compound; space group; functional; hole mass (harmonic mean over directions) [m_e]
Mg₂HgZnTe₄; C2, No. 5; DFT (PBE); 0.264